Calculated properties

TaV₇W₂Cr₂ (space group I4mm)
functional: rVV10
density of states within about 0.4 eV of the Fermi level: 1.184 states/eV per atom

CaFeCoSi₂ (space group I4̄m2)
functional: PBEsol
density of states within about 0.4 eV of the Fermi level: 0.655 states/eV per atom
highest zone-centre vibration of the computed cell: 425.2 cm⁻¹
energy of mixing from CaFe2Si2 and CaCo2Si2 in the I4/mmm structure: -10.84 meV/atom

Ga₃N₂Sb (space group Cm)
functional: r2SCAN
density of states within about 0.4 eV of the Fermi level: 0.168 states/eV per atom

AgGaSe₂ (space group Amm2)
functional: r2SCAN
density of states within about 0.4 eV of the Fermi level: 0.215 states/eV per atom

Zr2TiSn (space group P4/mmm)
functional: LDA
density of states within about 0.4 eV of the Fermi level: 1.164 states/eV per atom
highest zone-centre vibration of the computed cell: 231.9 cm⁻¹

W₃SnSe₄Te₄ (space group Pmm2), on the lattice of W3VSe4Te4
functional: PBEsol
density of states within about 0.4 eV of the Fermi level: 0.380 states/eV per atom

ordered NbS₀.₇₅Se₁.₂₅ (space group P3m1), -1.2% uniaxial strain along [1-100]
functional: HISS
density of states within about 0.4 eV of the Fermi level: 0.597 states/eV per atom

Pt₃Te₂Se₄ (space group Cm)
functional: r2SCAN
density of states within about 0.4 eV of the Fermi level: 0.291 states/eV per atom

TiPdSi (space group P6̄m2)
functional: PBEsol
density of states within about 0.4 eV of the Fermi level: 0.608 states/eV per atom
shear modulus (Hill average): 72.73 GPa
Young's modulus (Hill average): 191.8 GPa
elastic constant C11: 312.2 GPa
elastic constant C12: 182.0 GPa
elastic constant C13: 106.2 GPa

Ca6Ni3Pd2Rh (space group Immm)
functional: BLYP
density of states within about 0.4 eV of the Fermi level: 0.538 states/eV per atom

ordered PtSi₀.₇₅Ge₁.₂₅ (space group P4̄3m)
functional: r2SCAN
density of states within about 0.4 eV of the Fermi level: 0.328 states/eV per atom
highest zone-centre vibration of the computed cell: 309.7 cm⁻¹

FePtNi10 (space group C2/m)
functional: HSE06
density of states within about 0.4 eV of the Fermi level: 0.213 states/eV per atom
spin polarisation near the Fermi level: -1.52 %
largest spin moment on one atom: 3.474 μB